1. triclinic YNiZn₁₁ intermetallic (P-1), neutral Zn-site vacancy (VZn) (next to 10 Zn), 26 atoms per supercell, pure elements as reference: OFR2 (remark: doubtful: it includes the strain energy of another functional's geometry) ΔE_f 0.8 eV
2. trigonal tantalum titanium carbide (TaTi₂C₃) (P-3m1), P incorporated on the C sublattice (PC) (next to 3 Ta and 3 Ti), on 1 of 12 sublattice sites: r2SCAN lattice parameter a 3.140 Å, c 7.664 Å, average distance from the dopant site to its 6 nearest neighbors 2.363 Å, atomic volume change ΔΩ/Ω_0 4.029 %
3. trigonal Ta₂W intermetallic (P-3m1), (0001) face, 8.5 Å thick: TM computed VBM–CBM gap 0.0 eV
4. tetragonal francium manganese chloride (Fr₂MnCl₄) (I4/mmm), O incorporated on the Cl sublattice (OCl) (next to 2 Mn), on 1 of 16 sublattice sites: PBEsol substitutional energy 0.1 eV
5. rhombohedral rubidium silver antimonide (Rb₅AgSb₂) (R-3m), neutral Sb-site vacancy (VSb), simulation box of 32 atoms: DD-RSH-CAM (remark: doubtful) computed largest E_g near the Fermi energy 0.807 eV, net spin magnetization integrated over the cell 1 Bohr magnetons
6. trigonal Na₆OTe₂ (P-3m1), (10-10) face, 11.8 Å thick: r2SCAN computed VBM–CBM gap 1.8 eV
7. rhombohedral aluminum carbide, Cl incorporated on the C sublattice (ClC) (6-fold site), on 1 of 21 sublattice sites: HSE06 computed largest E_g near the Fermi energy 1.382 eV, computed energy gap between occupied and unoccupied states 0.000 eV; vs experiment: undoped Al4C3 (R-3m): band gap = 3.0 eV (approximate value)
8. tetragonal scandium manganese iron carbide (ScMnFe₂C) (P4/mmm), neutral Sc antisite on the Mn site (ScMn), simulation box of 40 atoms: PBEsol average outward movement of the atoms coordinating the defect site 0.188 Å, greatest distance moved by any host atom 0.188 Å
9. tetragonal lanthanum cobalt nickel nitride (La₂CoNiN) (P4/mmm), neutral N-site vacancy (VN), simulation box of 30 atoms: HISS average DOS within approximately ±0.4 eV of the Fermi level 0.376 states/eV per atom
10. Ti₂PtNi₂ intermetallic, film, in (100) orientation,, ~10 Å thick, indexed on the ordered crystal's axes, outermost Ni replaced by Fe: r2SCAN (remark: doubtful) net spin moment 0.3 μB per atom
11. Ti2V2W3 (R-3m): PET-OMat-S (machine-learned potential) bulk elastic modulus 195 GPa
12. tetragonal VW₂ intermetallic (I4/mmm), (001) face, 18.5 Å thick: r2SCAN+rVV10+SOC average DOS within approximately ±0.2 eV of the Fermi level 0.779 states/eV per atom
13. CaMn4Ge6 (I-42m), (001) surface, 4.4 Å film: HSE06 average DOS within approximately ±0.2 eV of the Fermi level 0.312 states/eV per atom, near-E_F spin polarization -26.30 %, largest on-site spin moment 3.750 Bohr magnetons
14. monoclinic ordered Li₂Si₀.₅Ge₀.₅S₃ (Cm): PBEsol+D3(BJ) hole effective mass (harmonic mean over directions) 0.967 m_e
15. cubic Cs₂UBr₆ (cesium hexabromouranate(IV)) (Fm-3m), Gd incorporated on the U sublattice (GdU), on 1 of 4 sublattice sites: PBEsol net spin magnetization integrated over the cell 12 Bohr magnetons, largest on-site spin moment 6.888 Bohr magnetons
16. orthorhombic ordered In₀.₄Al₀.₆As₀.₆Sb₀.₄ (Imm2), P incorporated on the Sb sublattice (PSb) (next to 4 Al), on 1 of 10 sublattice sites: HSE06 (remark: doubtful: it includes the strain energy of another functional's geometry) substitutional energy -0.7 eV